Simulation summary

Compound  Space group  System  Method  CBM depth below vacuum [eV]
SnGeSi (010) surface  Cm  hydrogen-terminated film, 8.4 Å thick  DFT-LDA  3.7
ZnMgO2 (010) surface  Cm  8.1 Å thick layer  HSE03  3.0